Simulation summary

HfTiZnGa (I-4m2), neutral Zn-on-Ti antisite, 32-atom cell, from the pure elements
functional: MACE-MPA-0 (machine-learned potential)
formation energy E_f: 0.6 eV

BaPtGa3 (I4mm), neutral Ga-on-Pt antisite, 25-atom cell, from the pure elements
functional: TPSS
remark: doubtful: it includes the strain energy of another functional's geometry
formation energy E_f: 0.8 eV

PtGaGe (F-43m), neutral vacancy on the Ga sublattice, 24-atom cell, from the pure elements
functional: r²SCAN
remark: doubtful
formation energy E_f: 1.6 eV

Ba5Sr4Ca4 (P-1), neutral Ba self-interstitial, 26-atom cell, from the pure elements
functional: HSE
remark: doubtful: it includes the strain energy of another functional's geometry
formation energy E_f: 0.8 eV

La7Bi2SbN2 (I4/mmm), neutral vacancy on the La sublattice (site 1 of 3), 24-atom cell, from the pure elements
functional: MACE-MPA-0 (machine-learned potential)
formation energy E_f: 0.1 eV

Nb2Rh9Zn (P4/mmm), neutral Zn-on-Nb antisite, 48-atom cell, from the pure elements
functional: HSE
remark: doubtful: it includes the strain energy of another functional's geometry
formation energy E_f: 2.2 eV

WMo3Cu2Al10 (Cmmm), neutral vacancy on the Cu sublattice, 32-atom cell, from the pure elements
functional: r²SCAN
formation energy E_f: 1.5 eV

SnBiSe (P3m1), neutral vacancy on the Bi sublattice (next to 3 Bi and 3 Se), 24-atom cell, from the pure elements
functional: r²SCAN+rVV10
formation energy E_f: 1.3 eV

Tl2Sn2S3 (C2/c), neutral vacancy on the Sn sublattice, 28-atom cell, from the pure elements
functional: MACE-MPA-0 (machine-learned potential)
formation energy E_f: 1.4 eV

InGa3AlSb5 (P1), neutral Sb vacancy (next to 2 Ga and 2 In), 30-atom cell, from the pure elements
functional: r²SCAN
remark: doubtful: it includes the strain energy of another functional's geometry
formation energy E_f: 2.5 eV

Sn2Si9C (P3m1), neutral Sn vacancy (next to 4 Si), 36-atom cell, from the pure elements
functional: r²SCAN
formation energy E_f: 1.3 eV

CuTe2Se2 (P-1), neutral H interstitial, 30-atom cell, from the pure elements
functional: SOGGA
remark: doubtful: it includes the strain energy of another functional's geometry
formation energy E_f: 0.2 eV

ordered In0.75Al0.25N (Pmn21), neutral vacancy on the N sublattice (site 3 of 4), 32-atom cell, from the pure elements
functional: HSE
remark: doubtful: it includes the strain energy of another functional's geometry
formation energy E_f: 1.9 eV

ScVP2O8 (C2/m), neutral vanadium self-interstitial, 36-atom cell, from the pure elements
functional: HSE
remark: doubtful: it includes the strain energy of another functional's geometry
formation energy E_f: -0.3 eV

NbW3Mo2 (P4/mmm), neutral vacancy on the W sublattice (next to 4 Mo and 4 W), 24-atom cell, from the pure elements
functional: r²SCAN
formation energy E_f: 4.3 eV

CsLaIn2Br6 (R3), neutral Li interstitial defect, 40-atom cell, from the pure elements
functional: PET-OMat-S (machine-learned potential)
formation energy E_f: -0.7 eV